Relaxed structures from a DFT study of the etch step (*O)2SiF2 + HF(g) → (*O)SiF3 + *OH (HF breaking the Si-O back bond; once the site has reacted with 1 HF) on amorphous SiO2 with 1.4 free OH per nm²

They can include metastable forms, forms that only their symmetry keeps from distorting, and reference structures, such as a clean host or a free molecule. Many lattices were held, and may come from another functional. Learned potentials proposed many of the starting structures, and made any amorphous part.

A slab (3 F, 9 H, 57 O and 29 Si atoms), relaxed in r2SCAN+rVV10 with the first 34 atoms held:
98
Lattice="12.0481 0 0 -0.1842 12.0409 0 0 0 25" pbc="T T F"
H 6.495 8.504 6
H 1.397 2.37 6.221
H 5.891 4.253 6.189
H 11.44 11.547 6.235
O 0.269 11.591 6.618
O 0.771 2.226 6.933
O 8.161 3.645 7.092
H 10.633 4.226 7.212
Si 6.606 3.958 7.436
Si 6.571 8.685 7.449
Si 0.771 0.764 7.654
O 7.192 10.182 7.744
H 2.94 4.14 7.884
Si 9.444 3.98 8.027
O 5.941 2.668 8.148
O 7.549 7.546 8.092
O 5.076 8.57 8.086
O 2.237 0.405 8.21
O 6.488 5.182 8.481
O 9.145 0.083 8.704
O 11.695 0.874 8.784
O 9.067 5.368 8.81
O 3.884 10.753 8.875
O 9.703 2.679 8.951
Si 7.654 6.183 8.968
Si 7.948 10.878 9.001
Si 3.326 0.06 9.347
Si 10.2 1.178 9.301
Si 4.285 9.267 9.312
O 8.806 9.659 9.647
O 2.968 8.441 9.835
O 6.863 11.426 10.101
O 5.329 9.28 10.562
O 2.308 11.819 10.685
Si 3.042 4.283 9.374
O 4.47 1.139 9.641
Si 5.366 2.459 9.62
O 3.054 5.875 9.574
O 4.428 3.701 10.027
O 1.824 3.601 10.206
O 6.725 2.319 10.494
O 7.327 6.399 10.542
Si 2.844 7.052 10.636
O 10.371 1.084 10.887
Si 9.129 9.452 11.265
O 1.404 6.9 11.351
O 9.093 3.215 11.634
O 11.771 3.226 11.695
O 4.094 7.105 11.68
O 10.572 10.03 11.676
Si 7.062 11.53 11.696
Si 7.682 2.453 11.754
Si 1.342 3.358 11.751
O 8.964 7.923 11.776
Si 10.47 2.33 11.932
Si 5.009 8.43 11.943
Si 7.641 7.005 12.008
O 7.99 10.291 12.083
Si 1.988 0.296 12.155
O 8.141 0.862 12.181
O 1.976 1.936 12.243
O 6.416 7.929 12.535
O 0.308 11.8 12.482
O 1.741 4.678 12.649
O 5.75 11.792 12.591
Si 1.069 6.196 12.785
O 6.782 3.006 12.939
O 4.202 9.407 12.909
Si 11.252 10.715 13.005
O 7.789 5.835 13.13
O 11.552 5.972 13.109
O 2.858 11.735 13.23
O 10.327 1.681 13.377
O 0.015 9.544 13.784
Si 9.11 0.619 13.901
O 1.577 7.289 13.892
Si 3.565 10.461 13.949
O 10.011 11.377 13.869
Si 5.975 11.986 14.244
O 7.576 11.71 14.42
Si 6.973 2.627 14.512
F 11.6 4.002 14.54
Si 10.931 5.494 14.558
F 9.938 6.834 14.641
Si 1.145 8.708 14.629
Si 7.836 5.372 14.683
O 5.875 1.47 14.798
O 8.459 1.991 14.76
H 9.414 3.632 14.816
O 9.384 4.623 14.777
O 2.461 9.657 14.793
O 4.822 11.026 14.851
O 6.912 4.11 15.164
H 8.106 7.285 15.745
O 7.548 6.501 15.775
F 11.681 5.9 15.924
O 0.617 8.434 16.119
H 0.209 7.578 16.294

A slab (3 F, 9 H, 57 O and 29 Si atoms), relaxed in r2SCAN+rVV10 with the first 34 atoms held:
98
Lattice="12.0481 0 0 -0.1842 12.0409 0 0 0 25" pbc="T T F"
H 6.495 8.504 6
H 1.397 2.37 6.221
H 5.891 4.253 6.189
H 11.44 11.547 6.235
O 0.269 11.591 6.618
O 0.771 2.226 6.933
O 8.161 3.645 7.092
H 10.633 4.226 7.212
Si 6.606 3.958 7.436
Si 6.571 8.685 7.449
Si 0.771 0.764 7.654
O 7.192 10.182 7.744
H 2.94 4.14 7.884
Si 9.444 3.98 8.027
O 5.941 2.668 8.148
O 7.549 7.546 8.092
O 5.076 8.57 8.086
O 2.237 0.405 8.21
O 6.488 5.182 8.481
O 9.145 0.083 8.704
O 11.695 0.874 8.784
O 9.067 5.368 8.81
O 3.884 10.753 8.875
O 9.703 2.679 8.951
Si 7.654 6.183 8.968
Si 7.948 10.878 9.001
Si 3.326 0.06 9.347
Si 10.2 1.178 9.301
Si 4.285 9.267 9.312
O 8.806 9.659 9.647
O 2.968 8.441 9.835
O 6.863 11.426 10.101
O 5.329 9.28 10.562
O 2.308 11.819 10.685
Si 3.034 4.282 9.374
O 4.467 1.141 9.634
Si 5.366 2.462 9.626
O 3.071 5.876 9.565
O 4.411 3.697 10.027
O 1.806 3.634 10.227
O 6.693 2.359 10.539
O 7.309 6.418 10.532
Si 2.86 7.049 10.625
O 10.394 1.072 10.882
O 1.424 6.886 11.343
Si 9.12 9.438 11.269
O 9.099 3.194 11.598
O 4.103 7.101 11.688
O 10.567 10.003 11.699
Si 7.064 11.531 11.7
Si 7.688 2.445 11.779
O 11.754 3.22 11.754
Si 1.321 3.345 11.76
O 8.957 7.903 11.779
Si 10.448 2.305 11.945
Si 5.008 8.454 11.943
Si 7.621 6.996 12.014
O 7.982 10.277 12.074
Si 1.981 0.283 12.157
O 8.136 0.851 12.156
O 1.965 1.926 12.241
O 6.405 7.949 12.531
O 0.309 11.77 12.487
O 5.743 11.777 12.59
O 1.679 4.663 12.696
Si 1.065 6.197 12.769
O 4.161 9.402 12.896
O 6.877 2.991 13.019
O 11.506 6.031 12.992
Si 11.25 10.693 13.023
O 7.697 5.83 13.138
H 4.813 5.846 13.163
O 2.842 11.73 13.243
O 10.322 1.63 13.374
O 0.022 9.516 13.797
O 5.158 5.316 13.892
O 1.561 7.261 13.897
O 10.041 11.339 13.928
Si 9.13 0.576 13.97
Si 3.567 10.464 13.956
Si 5.994 11.973 14.246
F 9.835 4.517 14.303
Si 10.676 5.834 14.346
Si 6.682 5.477 14.412
O 7.586 11.63 14.382
Si 7.087 2.601 14.596
F 9.788 7.082 14.647
Si 1.157 8.693 14.631
O 5.94 1.446 14.822
O 2.469 9.639 14.802
O 4.825 11.016 14.848
O 8.504 1.865 14.87
O 6.973 4.074 15.247
O 6.941 6.69 15.454
F 11.665 5.681 15.574
O 0.61 8.372 16.111
H 6.575 6.603 16.336
H 0.405 7.46 16.334

A slab (3 F, 9 H, 57 O and 29 Si atoms), relaxed in r2SCAN+rVV10 with the first 34 atoms held:
98
Lattice="12.0481 0 0 -0.1842 12.0409 0 0 0 25" pbc="T T F"
H 6.495 8.504 6
H 1.397 2.37 6.221
H 5.891 4.253 6.189
H 11.44 11.547 6.235
O 0.269 11.591 6.618
O 0.771 2.226 6.933
O 8.161 3.645 7.092
H 10.633 4.226 7.212
Si 6.606 3.958 7.436
Si 6.571 8.685 7.449
Si 0.771 0.764 7.654
O 7.192 10.182 7.744
H 2.94 4.14 7.884
Si 9.444 3.98 8.027
O 5.941 2.668 8.148
O 7.549 7.546 8.092
O 5.076 8.57 8.086
O 2.237 0.405 8.21
O 6.488 5.182 8.481
O 9.145 0.083 8.704
O 11.695 0.874 8.784
O 9.067 5.368 8.81
O 3.884 10.753 8.875
O 9.703 2.679 8.951
Si 7.654 6.183 8.968
Si 7.948 10.878 9.001
Si 3.326 0.06 9.347
Si 10.2 1.178 9.301
Si 4.285 9.267 9.312
O 8.806 9.659 9.647
O 2.968 8.441 9.835
O 6.863 11.426 10.101
O 5.329 9.28 10.562
O 2.308 11.819 10.685
Si 3.038 4.29 9.377
O 4.466 1.144 9.637
Si 5.364 2.463 9.624
O 3.038 5.88 9.595
O 4.425 3.708 10.022
O 1.822 3.61 10.216
O 6.701 2.331 10.533
O 7.307 6.415 10.528
Si 2.835 7.061 10.654
O 10.382 1.075 10.884
Si 9.128 9.448 11.265
O 1.398 6.905 11.387
O 9.095 3.21 11.601
O 11.763 3.242 11.688
O 4.081 7.123 11.701
O 10.577 10.009 11.69
Si 7.066 11.539 11.7
Si 7.686 2.455 11.775
Si 1.335 3.36 11.757
O 8.961 7.917 11.77
Si 10.465 2.338 11.903
Si 5.012 8.442 11.948
Si 7.628 7.001 11.999
O 7.992 10.293 12.077
Si 1.989 0.3 12.152
O 8.167 0.86 12.181
O 1.966 1.938 12.242
O 6.419 7.943 12.534
O 0.309 11.798 12.469
O 5.756 11.83 12.592
O 1.714 4.676 12.672
Si 1.059 6.189 12.816
O 4.22 9.435 12.908
O 6.857 3.005 13.002
Si 11.267 10.71 13.004
O 7.776 5.825 13.091
O 11.528 5.933 13.142
O 2.853 11.746 13.233
O 10.364 1.686 13.361
O 0.047 9.564 13.8
Si 9.117 0.588 13.915
O 1.544 7.284 13.928
Si 3.585 10.487 13.95
O 10.039 11.378 13.876
Si 5.999 12.013 14.253
H 11.224 2.673 14.371
O 7.586 11.652 14.389
Si 7.108 2.627 14.575
Si 10.758 6 14.557
Si 1.17 8.73 14.649
F 11.843 3.318 14.697
Si 7.926 5.412 14.673
F 10.178 7.478 14.69
O 5.962 1.49 14.841
O 8.532 1.89 14.81
O 9.513 5.019 14.761
O 2.496 9.659 14.793
O 4.829 11.065 14.852
O 7.095 4.11 15.217
H 7.849 7.478 15.527
O 7.465 6.606 15.649
F 11.766 5.845 15.764
O 0.646 8.471 16.145
H 0.432 7.572 16.407

A slab (3 F, 9 H, 57 O and 29 Si atoms), relaxed in r2SCAN+rVV10 with the first 34 atoms held:
98
Lattice="12.0481 0 0 -0.1842 12.0409 0 0 0 25" pbc="T T F"
H 6.495 8.504 6
H 1.397 2.37 6.221
H 5.891 4.253 6.189
H 11.44 11.547 6.235
O 0.269 11.591 6.618
O 0.771 2.226 6.933
O 8.161 3.645 7.092
H 10.633 4.226 7.212
Si 6.606 3.958 7.436
Si 6.571 8.685 7.449
Si 0.771 0.764 7.654
O 7.192 10.182 7.744
H 2.94 4.14 7.884
Si 9.444 3.98 8.027
O 5.941 2.668 8.148
O 7.549 7.546 8.092
O 5.076 8.57 8.086
O 2.237 0.405 8.21
O 6.488 5.182 8.481
O 9.145 0.083 8.704
O 11.695 0.874 8.784
O 9.067 5.368 8.81
O 3.884 10.753 8.875
O 9.703 2.679 8.951
Si 7.654 6.183 8.968
Si 7.948 10.878 9.001
Si 3.326 0.06 9.347
Si 10.2 1.178 9.301
Si 4.285 9.267 9.312
O 8.806 9.659 9.647
O 2.968 8.441 9.835
O 6.863 11.426 10.101
O 5.329 9.28 10.562
O 2.308 11.819 10.685
Si 2.942 4.306 9.366
O 4.473 1.153 9.648
Si 5.32 2.521 9.628
O 2.967 5.894 9.589
O 4.313 3.717 9.993
O 1.715 3.653 10.226
O 7.339 6.41 10.538
O 6.559 2.662 10.654
Si 2.836 7.072 10.659
O 10.482 1.104 10.874
Si 9.123 9.493 11.295
O 1.413 6.936 11.425
O 9.13 3.264 11.53
Si 7.715 2.498 11.743
O 4.087 7.131 11.7
Si 7.094 11.606 11.675
O 8.128 0.932 11.803
Si 1.319 3.364 11.786
O 8.977 7.947 11.789
O 10.543 10.075 11.827
Si 10.426 2.331 11.922
O 11.758 3.226 11.889
Si 5.034 8.444 11.947
Si 7.658 7.011 11.999
O 7.975 10.325 12.081
Si 2.028 0.307 12.163
O 2.008 1.952 12.232
O 6.428 7.912 12.532
O 0.358 11.809 12.54
O 5.812 11.887 12.627
O 1.723 4.681 12.71
Si 1.119 6.216 12.851
O 4.278 9.451 12.922
O 7.815 5.831 13.11
Si 11.344 10.711 13.114
O 7.205 2.903 13.195
O 11.579 6.023 13.192
O 2.916 11.766 13.231
O 10.189 1.647 13.348
O 0.162 9.523 13.806
O 1.665 7.272 13.974
Si 3.678 10.525 13.957
O 10.277 11.39 14.191
Si 6.29 0 14.259
Si 9.343 0.569 14.253
O 7.732 11.748 14.271
Si 10.815 6.131 14.599
Si 7.993 5.375 14.66
Si 1.298 8.734 14.674
Si 7.376 2.537 14.77
O 9.595 5.116 14.794
F 10.269 7.595 14.8
O 2.598 9.693 14.821
O 4.909 11.124 14.859
O 6.155 1.468 14.987
O 8.751 1.786 15.26
O 7.287 4.062 15.343
H 7.232 8.259 15.31
F 7.041 9.182 15.286
O 7.457 6.624 15.571
F 11.835 5.841 15.778
O 0.784 8.472 16.178
H 7.085 6.391 16.428
H 0.594 7.57 16.443

A slab (3 F, 9 H, 57 O and 29 Si atoms), relaxed in r2SCAN+rVV10 with the first 34 atoms held:
98
Lattice="12.0481 0 0 -0.1842 12.0409 0 0 0 25" pbc="T T F"
H 6.495 8.504 6
H 1.397 2.37 6.221
H 5.891 4.253 6.189
H 11.44 11.547 6.235
O 0.269 11.591 6.618
O 0.771 2.226 6.933
O 8.161 3.645 7.092
H 10.633 4.226 7.212
Si 6.606 3.958 7.436
Si 6.571 8.685 7.449
Si 0.771 0.764 7.654
O 7.192 10.182 7.744
H 2.94 4.14 7.884
Si 9.444 3.98 8.027
O 5.941 2.668 8.148
O 7.549 7.546 8.092
O 5.076 8.57 8.086
O 2.237 0.405 8.21
O 6.488 5.182 8.481
O 9.145 0.083 8.704
O 11.695 0.874 8.784
O 9.067 5.368 8.81
O 3.884 10.753 8.875
O 9.703 2.679 8.951
Si 7.654 6.183 8.968
Si 7.948 10.878 9.001
Si 3.326 0.06 9.347
Si 10.2 1.178 9.301
Si 4.285 9.267 9.312
O 8.806 9.659 9.647
O 2.968 8.441 9.835
O 6.863 11.426 10.101
O 5.329 9.28 10.562
O 2.308 11.819 10.685
Si 2.959 4.297 9.366
O 4.473 1.15 9.646
Si 5.328 2.51 9.626
O 2.981 5.887 9.573
O 4.334 3.715 10
O 1.737 3.632 10.222
O 7.342 6.412 10.542
O 6.595 2.607 10.619
Si 2.844 7.062 10.646
O 10.459 1.09 10.877
Si 9.116 9.487 11.29
O 1.423 6.921 11.405
O 9.136 3.244 11.548
Si 7.715 2.488 11.746
O 4.1 7.114 11.682
Si 7.08 11.593 11.679
Si 1.342 3.348 11.784
O 8.976 7.946 11.795
O 10.536 10.085 11.795
O 8.119 0.914 11.888
Si 10.44 2.316 11.932
O 11.78 3.196 11.876
Si 5.033 8.432 11.94
Si 7.658 7.006 12.011
O 7.964 10.314 12.084
Si 2.022 0.297 12.166
O 2.033 1.94 12.242
O 6.428 7.918 12.538
O 0.339 11.823 12.53
O 5.785 11.865 12.616
O 1.757 4.669 12.693
Si 1.116 6.194 12.825
O 4.265 9.423 12.921
O 7.803 5.835 13.128
O 11.578 5.932 13.109
Si 11.318 10.722 13.091
O 7.132 2.941 13.153
O 2.889 11.725 13.241
O 10.213 1.637 13.36
O 0.13 9.536 13.784
O 1.594 7.272 13.958
Si 3.648 10.482 13.963
O 10.214 11.373 14.149
Si 9.288 0.566 14.213
Si 6.065 12.038 14.248
O 7.682 11.705 14.317
Si 10.904 5.973 14.569
Si 7.303 2.568 14.724
Si 8.031 5.38 14.678
Si 1.236 8.728 14.676
O 9.616 5.046 14.751
F 10.464 7.472 14.829
O 2.581 9.633 14.825
O 6.091 1.48 14.933
O 4.901 11.076 14.855
O 8.676 1.802 15.182
O 7.237 4.091 15.308
F 11.956 5.551 15.655
O 7.714 6.641 15.675
H 6.861 6.656 16.12
O 0.741 8.509 16.189
H 11.888 8.238 16.387
H 8.949 7.276 16.771
F 9.626 7.487 17.388

A slab (3 F, 9 H, 57 O and 29 Si atoms), relaxed in r2SCAN+rVV10 with the first 34 atoms held:
98
Lattice="12.0481 0 0 -0.1842 12.0409 0 0 0 25" pbc="T T F"
H 6.495 8.504 6
H 1.397 2.37 6.221
H 5.891 4.253 6.189
H 11.44 11.547 6.235
O 0.269 11.591 6.618
O 0.771 2.226 6.933
O 8.161 3.645 7.092
H 10.633 4.226 7.212
Si 6.606 3.958 7.436
Si 6.571 8.685 7.449
Si 0.771 0.764 7.654
O 7.192 10.182 7.744
H 2.94 4.14 7.884
Si 9.444 3.98 8.027
O 5.941 2.668 8.148
O 7.549 7.546 8.092
O 5.076 8.57 8.086
O 2.237 0.405 8.21
O 6.488 5.182 8.481
O 9.145 0.083 8.704
O 11.695 0.874 8.784
O 9.067 5.368 8.81
O 3.884 10.753 8.875
O 9.703 2.679 8.951
Si 7.654 6.183 8.968
Si 7.948 10.878 9.001
Si 3.326 0.06 9.347
Si 10.2 1.178 9.301
Si 4.285 9.267 9.312
O 8.806 9.659 9.647
O 2.968 8.441 9.835
O 6.863 11.426 10.101
O 5.329 9.28 10.562
O 2.308 11.819 10.685
Si 3.029 4.291 9.377
O 4.468 1.143 9.639
Si 5.362 2.468 9.625
O 3.038 5.881 9.589
O 4.413 3.706 10.021
O 1.81 3.622 10.225
O 6.691 2.364 10.544
O 7.303 6.419 10.527
Si 2.841 7.06 10.652
O 10.395 1.074 10.88
Si 9.131 9.449 11.267
O 1.407 6.893 11.391
O 9.108 3.203 11.607
O 11.766 3.226 11.742
O 4.087 7.122 11.698
O 10.582 10.003 11.698
Si 7.069 11.541 11.698
Si 7.696 2.451 11.774
Si 1.335 3.351 11.765
O 8.962 7.916 11.772
Si 10.466 2.314 11.931
Si 5.014 8.443 11.948
Si 7.626 7.005 11.995
O 7.995 10.293 12.077
Si 1.993 0.292 12.157
O 8.153 0.859 12.155
O 1.98 1.933 12.244
O 6.422 7.948 12.535
O 0.316 11.789 12.477
O 5.761 11.819 12.601
O 1.704 4.662 12.699
Si 1.07 6.187 12.823
O 4.223 9.432 12.911
O 6.896 2.996 13.026
Si 11.28 10.695 13.015
O 7.761 5.824 13.085
O 11.532 5.952 13.145
O 2.861 11.741 13.237
O 10.341 1.632 13.358
O 0.073 9.543 13.791
Si 9.159 0.566 13.945
O 1.572 7.271 13.936
O 10.057 11.332 13.915
Si 3.597 10.485 13.956
Si 6.013 12.01 14.255
O 7.605 11.66 14.389
Si 7.138 2.62 14.596
Si 10.755 6.04 14.556
O 9.516 5.046 14.737
Si 7.922 5.419 14.666
F 10.186 7.512 14.713
Si 1.191 8.72 14.651
O 2.513 9.652 14.804
O 5.99 1.485 14.856
O 8.568 1.884 14.869
O 4.843 11.064 14.857
O 7.126 4.105 15.233
H 10.152 2.721 15.499
H 7.808 7.492 15.508
O 7.457 6.609 15.643
F 11.778 5.804 15.734
F 10.968 2.885 15.925
O 0.639 8.455 16.137
H 0.538 7.55 16.443

A slab (3 F, 9 H, 57 O and 29 Si atoms), relaxed in r2SCAN+rVV10 with the first 34 atoms held:
98
Lattice="12.0481 0 0 -0.1842 12.0409 0 0 0 25" pbc="T T F"
H 6.495 8.504 6
H 1.397 2.37 6.221
H 5.891 4.253 6.189
H 11.44 11.547 6.235
O 0.269 11.591 6.618
O 0.771 2.226 6.933
O 8.161 3.645 7.092
H 10.633 4.226 7.212
Si 6.606 3.958 7.436
Si 6.571 8.685 7.449
Si 0.771 0.764 7.654
O 7.192 10.182 7.744
H 2.94 4.14 7.884
Si 9.444 3.98 8.027
O 5.941 2.668 8.148
O 7.549 7.546 8.092
O 5.076 8.57 8.086
O 2.237 0.405 8.21
O 6.488 5.182 8.481
O 9.145 0.083 8.704
O 11.695 0.874 8.784
O 9.067 5.368 8.81
O 3.884 10.753 8.875
O 9.703 2.679 8.951
Si 7.654 6.183 8.968
Si 7.948 10.878 9.001
Si 3.326 0.06 9.347
Si 10.2 1.178 9.301
Si 4.285 9.267 9.312
O 8.806 9.659 9.647
O 2.968 8.441 9.835
O 6.863 11.426 10.101
O 5.329 9.28 10.562
O 2.308 11.819 10.685
Si 3.04 4.288 9.376
O 4.468 1.138 9.631
Si 5.362 2.459 9.622
O 3.101 5.881 9.563
O 4.416 3.695 10.028
O 1.816 3.651 10.237
O 6.682 2.337 10.543
O 7.325 6.408 10.539
Si 2.889 7.048 10.633
O 10.341 1.043 10.883
Si 9.118 9.45 11.261
O 1.468 6.913 11.35
O 9.071 3.19 11.601
O 11.728 3.165 11.659
O 4.15 7.092 11.68
O 10.558 10.023 11.681
Si 7.044 11.524 11.705
Si 7.662 2.448 11.79
Si 1.28 3.347 11.753
O 9.004 7.896 11.754
Si 10.422 2.292 11.93
Si 5.036 8.448 11.943
Si 7.661 6.99 12.009
O 7.966 10.267 12.071
Si 1.966 0.287 12.153
O 8.109 0.851 12.19
O 1.949 1.932 12.241
H 10.788 6.807 12.479
O 6.447 7.946 12.527
O 0.287 11.784 12.48
O 11.344 6.035 12.642
O 5.719 11.773 12.588
O 1.53 4.67 12.705
Si 0.901 6.205 12.706
O 4.2 9.387 12.914
O 6.841 3.02 13.018
Si 11.221 10.717 13.014
O 7.778 5.84 13.152
O 2.808 11.695 13.239
H 4.928 5.992 13.34
O 10.3 1.644 13.37
O -0.053 9.525 13.799
Si 9.092 0.585 13.947
O 1.338 7.221 13.905
O 9.999 11.352 13.906
Si 3.534 10.43 13.955
O 5.274 5.631 14.163
Si 5.956 11.978 14.249
O 7.548 11.634 14.391
Si 6.846 5.528 14.493
F 8.758 8.519 14.524
Si 7.071 2.611 14.592
Si 1.066 8.674 14.634
O 5.916 1.463 14.813
O 2.431 9.561 14.755
O 4.778 11.026 14.848
O 8.482 1.872 14.855
O 7.049 4.087 15.254
O 7.318 6.627 15.601
Si 8.312 7.836 15.869
O 0.581 8.441 16.151
H 11.811 7.965 16.321
F 9.642 7.355 16.566
F 7.645 8.908 16.787

A slab (3 F, 9 H, 57 O and 29 Si atoms), relaxed in r2SCAN+rVV10 with the first 34 atoms held:
98
Lattice="12.0481 0 0 -0.1842 12.0409 0 0 0 25" pbc="T T F"
H 6.495 8.504 6
H 1.397 2.37 6.221
H 5.891 4.253 6.189
H 11.44 11.547 6.236
O 0.269 11.59 6.618
O 0.771 2.226 6.933
O 8.161 3.645 7.092
H 10.634 4.226 7.212
Si 6.606 3.958 7.436
Si 6.571 8.685 7.449
Si 0.771 0.764 7.654
O 7.192 10.182 7.744
H 2.94 4.14 7.884
Si 9.444 3.98 8.027
O 5.941 2.668 8.148
O 7.549 7.546 8.092
O 5.076 8.57 8.086
O 2.237 0.405 8.21
O 6.488 5.182 8.481
O 9.145 0.083 8.704
O 11.695 0.874 8.784
O 9.067 5.368 8.81
O 3.884 10.753 8.875
O 9.703 2.679 8.951
Si 7.654 6.183 8.968
Si 7.948 10.878 9
Si 3.326 0.06 9.346
Si 10.2 1.178 9.301
Si 4.285 9.267 9.312
O 8.806 9.659 9.647
O 2.968 8.441 9.835
O 6.863 11.426 10.101
O 5.329 9.28 10.562
O 2.308 11.819 10.685
Si 2.949 4.299 9.366
O 4.476 1.146 9.644
Si 5.321 2.511 9.625
O 3.003 5.888 9.577
O 4.315 3.704 10.002
O 1.715 3.648 10.219
O 7.361 6.404 10.545
O 6.575 2.629 10.629
Si 2.858 7.062 10.651
O 10.456 1.084 10.876
Si 9.104 9.496 11.289
O 1.445 6.942 11.397
O 9.116 3.247 11.543
O 4.126 7.106 11.689
Si 7.067 11.598 11.682
Si 7.693 2.494 11.756
Si 1.3 3.359 11.777
O 8.987 7.954 11.788
O 10.509 10.121 11.788
O 8.105 0.923 11.869
Si 10.409 2.306 11.927
O 11.725 3.23 11.853
Si 5.05 8.441 11.943
Si 7.695 6.993 12.015
O 7.939 10.307 12.083
Si 2.002 0.294 12.162
O 1.976 1.94 12.228
H 10.998 5.353 12.508
O 6.44 7.894 12.537
O 0.325 11.812 12.538
O 5.769 11.875 12.614
O 1.654 4.681 12.692
Si 0.995 6.211 12.785
O 11.439 6.1 12.926
O 4.275 9.416 12.932
Si 11.29 10.727 13.096
O 7.126 2.939 13.169
O 7.865 5.84 13.157
O 2.869 11.718 13.235
O 10.189 1.64 13.358
H 5.003 5.882 13.383
O 0.061 9.513 13.783
O 1.489 7.234 13.951
Si 3.62 10.47 13.964
O 5.383 5.395 14.121
Si 9.272 0.573 14.23
O 10.2 11.383 14.166
Si 6.228 0.007 14.251
O 7.667 11.723 14.295
Si 6.947 5.481 14.494
Si 7.309 2.585 14.75
Si 1.175 8.693 14.652
O 2.526 9.604 14.786
O 4.869 11.086 14.849
O 6.096 1.484 14.948
O 8.679 1.805 15.207
O 7.275 4.099 15.33
O 7.262 6.661 15.566
F 9.669 7.654 15.832
F 7.664 9.207 15.83
Si 8.151 7.778 16.249
O 0.658 8.473 16.162
H 11.846 8.058 16.275
F 8.087 7.673 17.808
